First-principles data

- ZrS3 in P21/m: r2SCAN+rVV10 and r2SCAN strongest infrared line 242 cm-1, strongest infrared line's intensity 683 km/mol, total infrared intensity 1050 km/mol, highest polar longitudinal frequency 537 cm-1
- chalcophanite (ZnMn3O7·3H2O): r2SCAN+U+rVV10 mean phonon frequency (Zn) 165 cm-1, mean phonon frequency (Mn) 347 cm-1, mean phonon frequency (O) 470 cm-1, mean phonon frequency (H) 1664 cm-1
- Cu3VSe2S2 in Cmm2: r2SCAN+SOC (remark: The undoped crystal's own electrons and holes change the coefficient by 10 μV/K or more up to 10¹⁸ per cm³ at 900 K, and the second set's often at heavier doping and lower temperature too. Those values hang on the gap, and on giving electrons and holes the same relaxation time. r2SCAN usually makes a gap too narrow. HSE06 gives these bands a gap of 1.77 eV) undoped Seebeck coefficient with scattering by density of states (600 K) 817 μV/K, undoped Seebeck coefficient with scattering by density of states (900 K) 572 μV/K
- Ir2Se3 in R-3c: r2SCAN+SOC (remark: The undoped crystal's own electrons and holes change the coefficient by 10 μV/K or more up to 10¹⁸ per cm³ at 600 K and up to 10¹⁹ at 900 K, and the second set's often at heavier doping and lower temperature too. Those values hang on the gap, and on giving electrons and holes the same relaxation time. r2SCAN usually makes a gap too narrow. HSE06 gives these bands a gap of 1.07 eV) undoped conductivity over relaxation time (a, 300 K) 6.1e-05 ×10¹⁸ per Ω m s, undoped conductivity over relaxation time (a, 600 K) 0.034 ×10¹⁸ per Ω m s, undoped conductivity over relaxation time (a, 900 K) 0.40 ×10¹⁸ per Ω m s, undoped conductivity over relaxation time (c, 300 K) 7.4e-05 ×10¹⁸ per Ω m s, undoped conductivity over relaxation time (c, 600 K) 0.043 ×10¹⁸ per Ω m s, undoped conductivity over relaxation time (c, 900 K) 0.54 ×10¹⁸ per Ω m s
- YTeO3(NO3) in Cmce: DFT-HSE06 electronic permittivity 3.16, refractive index 1.78, birefringence 0.075, reflectance below the gap 0.078, electronic polarisability 12.8 Å³ per formula unit
- Y2Te3 in C2/m, at 300 K: r2SCAN+rVV10 lattice thermal conductivity (a) 3.6 W/(m K), lattice thermal conductivity (b) 3.3 W/(m K), lattice thermal conductivity (c) 3.1 W/(m K)
- Be2Sn2As3P in C2, at 600 K: DFT-r2SCAN median free path (heat carriers) 150 nm, median speed (heat carriers) 2.6 km/s, median lifetime (heat carriers) 54 ps
- AlSiP in P3m1: DFT-r2SCAN (remark: signs depend on the cell's orientation) electrons' part of the Pockels coefficient (r33) 1.73 pm/V, electrons' part of the Pockels coefficient (r13) -0.43 pm/V, electrons' part of the Pockels coefficient (r51) -0.43 pm/V, electrons' part of the Pockels coefficient (r22) -0.52 pm/V
- Dy3SnC in Pm-3m: DFT-r2SCAN superconducting temperature at other mu star without 4f moments (0.10) 0.00 K, superconducting temperature at other mu star without 4f moments (0.16) 0.00 K
- Sc3IrO7 in C2221: DFT-r2SCAN energy of formation -2.83 eV/atom
- Ba3Fe2O6 in I4/mmm, at 300 K: r2SCAN+U cubic forces at classical thermal displacements percent of harmonic 17, four phonon percent of heat carrying phonons scattering 5, tunnelling percent of conductivity 8
- Na5Tb4Si4O16F in I-4: DFT-r2SCAN elastic constant (C16) -6.0 GPa